Simulation summary

Q: What does DFT-r2SCAN give for Nb2V3Ga [R-3m]?
A: The Fermi velocity v_F is 2.29 10⁵ m/s.

Q: What does DFT-r2SCAN give for TcAs [Pnma]?
A: The Fermi velocity v_F is 2.54 10⁵ m/s.

Task: estimate the DFT-r2SCAN result for PaRuSn [P-62m].
Answer: Fermi velocity v_F 2.53 10⁵ m/s

Q: What does DFT-r2SCAN give for Co2SbAs [P-6m2]?
A: The Fermi velocity v_F is 5.32 10⁵ m/s.